Simulation summary

Cu5AuSn2 (Amm2), neutral Sn-on-Cu antisite (site 3 of 3), 32-atom cell, from the pure elements by PET-OMAD-S (machine-learned potential) → formation enthalpy 1.02 eV